- an O vacancy near the interface of amorphous HfO2 on amorphous InGaZn4O7, 1.8 Å into the amorphous InGaZn4O7 from interface 1: HSE06 (remark: one site in one model; one charge is only metastable; the glass itself may hold the carrier; a lower structure may be missing; this method missed its lab check) (+2/0) charge transition level above the VBM of amorphous InGaZn4O7 3.05 eV
- V_O–S complex near the a-Al2O3/a-InGaZn4O7 interface, at a depth of 0.1 Å in amorphous Al2O3 from interface 1: HSE06 (remark: one site in one model; the glass itself may hold the carrier; the defect moves or rebonds away from this site; its depth differs with its charge; this method missed its lab check) (+4/+2) charge transition level above the VBM of amorphous InGaZn4O7 0.83 eV